Within G0W0@r2SCAN, monoclinic RbTlBr3 (space group C2/m) (start: r²SCAN) is found to have a least direct gap by G0W0 from r2SCAN of 3.62 eV and an excess of the least direct gap over the band gap by G0W0 from r2SCAN of 0.02 eV. Within DFT (PBE), cubic U4Pd7Ga6 (space group Im-3m) is found to have a largest atomic moment of 2.23 μB, a magnetisation of 0.00 T, a size of the spin polarisation at Fermi level of 0.0 % and a lead of parallel spins over the best other order of -9 meV per magnetic atom.